Calculated properties

crystal & case & functional & remark & thermodynamic energy threshold E_thr at 0 K [eV] \\
\hline
O⁻ production by DEA to gas-phase MoO2HCl with Mo(O)HCl as the neutral fragment & - & PBE0-D3(BJ)//ωB97X-D3(BJ) & not checked against measurements & 4.70 \\
Cl⁻ production by DEA to gas-phase MnO3Cl with MnO3 as the neutral fragment & - & B2GP-PLYP-D3(BJ)//ωB97X-D3(BJ) & not checked against measurements; the double hybrid and the other functionals disagree & 0.29 \\
the gas-phase ion-pair formation e⁻ + MoMeF5 → MoF5⁻ + CH3⁺ + e⁻ & - & r²SCAN-D4//ωB97X-D3(BJ) & not checked against measurements & 8.49 \\
the gas-phase ion-pair formation e⁻ + SO(OH)2 → SO(OH)⁺ + OH⁻ + e⁻ & parent molecule: sulfurous acid & r²SCAN-D4//ωB97X-D3(BJ) & not checked against measurements & 10.28 \\
gas-phase ion-pair formation e⁻ + RhCp(chd) → RhCp⁻ + chd⁺ + e⁻ & chd: 1,3-cyclohexadiene & ωB97M-V//ωB97X-D3(BJ) & not checked against measurements; the double hybrid and the other functionals disagree & 10.53 \\
gas-phase dissociative electron attachment e⁻ + SiCl3(OtBu) → SiCl3⁻ + OtBu & - & B2GP-PLYP-D3(BJ)//ωB97X-D3(BJ) & not checked against measurements & 2.28 \\
reaction PF2Cl(g) + e⁻ → PF2⁺(g) + Cl⁻(g) + e⁻ & - & ωB97M-V//ωB97X-D3(BJ) & not checked against measurements & 8.89 \\
appearance of Nb⁺ from gas-phase NbH under electron impact (co-products: H + 2 e⁻) & - & B2GP-PLYP-D3(BJ)//ωB97X-D3(BJ) & not checked against measurements; an atom's spin-orbit lowering may be too small & 9.32 \\